Compound  Symmetry  Theory  Result
MnCrTe3  R-3  r2SCAN+rVV10  nearest-neighbour Cr–Te distance 2.73 Å; nearest-neighbour Mn–Te distance 2.76 Å
Ti12ZnAl3  P4/mmm  r2SCAN meta-GGA  shortest Ti–Ti distance 2.84 Å; nearest-neighbour Ti–Zn distance 2.84 Å; nearest-neighbour Ti–Al distance 2.85 Å
AuGeSb  C2  r2SCAN+rVV10  shortest Ge–Ge distance 2.48 Å; nearest-neighbour Au–Ge distance 2.49 Å; nearest-neighbour Ge–Sb distance 2.66 Å
CaCr2O4  Fd-3m  r2SCAN+U  nearest-neighbour Cr–O distance 2.02 Å; nearest-neighbour Ca–O distance 2.17 Å
CsGdNiS3  P21/m  r2SCAN+rVV10  nearest-neighbour Ni–S distance 2.24 Å; nearest-neighbour Gd–S distance 2.72 Å; nearest-neighbour Cs–S distance 3.48 Å
YPt4ZnAl2  R-3m  r2SCAN meta-GGA  nearest-neighbour Pt–Zn distance 2.52 Å; nearest-neighbour Pt–Al distance 2.53 Å; nearest-neighbour Y–Pt distance 3.03 Å
Ba3CaPt2O9  C2/c  r2SCAN meta-GGA  nearest-neighbour Pt–O distance 1.93 Å; nearest-neighbour Ca–O distance 2.23 Å; nearest-neighbour Ba–O distance 2.78 Å
Hg2NiTeO6  R-3  r2SCAN+U  nearest-neighbour Te–O distance 1.94 Å; nearest-neighbour Ni–O distance 2.10 Å; nearest-neighbour Hg–O distance 2.23 Å
Li2TiN2  P-3m1  r2SCAN meta-GGA  nearest-neighbour Li–N distance 1.96 Å; nearest-neighbour Ti–N distance 2.10 Å
Sc3FeAl3Ge2  P-62m  r2SCAN meta-GGA  nearest-neighbour Fe–Al distance 2.52 Å; nearest-neighbour Al–Ge distance 2.62 Å; nearest-neighbour Sc–Fe distance 2.71 Å
YCo(CN)6  P6_3/mmc  r2SCAN meta-GGA  nearest-neighbour C–N distance 1.16 Å; nearest-neighbour Co–C distance 1.87 Å; nearest-neighbour Y–N distance 2.35 Å
La4Zn3Bi8  I-42m  r2SCAN+rVV10  nearest-neighbour Zn–Bi distance 2.82 Å; shortest Bi–Bi distance 3.25 Å; nearest-neighbour La–Bi distance 3.39 Å
Na3PuBr7  Cm  r2SCAN+rVV10  nearest-neighbour Pu–Br distance 2.74 Å; nearest-neighbour Na–Br distance 2.78 Å
Ba3Pt7Cu2  R-3m  r2SCAN meta-GGA  nearest-neighbour Pt–Cu distance 2.59 Å; shortest Pt–Pt distance 2.79 Å; nearest-neighbour Ba–Cu distance 3.22 Å; nearest-neighbour Ba–Pt distance 3.24 Å
Pd8PtAu3  P-1  r2SCAN meta-GGA  shortest Pd–Pd distance 2.74 Å; nearest-neighbour Pd–Pt distance 2.77 Å; nearest-neighbour Pd–Au distance 2.79 Å
Mg2HfZn9  R-3m  r2SCAN meta-GGA  shortest Zn–Zn distance 2.52 Å; nearest-neighbour Mg–Zn distance 2.92 Å; nearest-neighbour Hf–Zn distance 2.96 Å